Simulation summary

With revPBE, we obtain for tetragonal CaCdF₄ (P4/mmm) ((100)-plane biaxial strain: -1.6%) a calculated band gap Eg of 4.33 eV. Calculations on wurtzite GaAs (P63mc) (+3.6% uniaxial strain along [0001], other dimensions held) with DFT (PBEsol) (remark: doubtful: the gap is so narrow that the bands may be crossed or inverted) yield a calculated band gap Eg of 0.05 eV. As measured, unstrained GaAs (sphalerite, F-43m) has a band gap of 1.42 eV (298 K).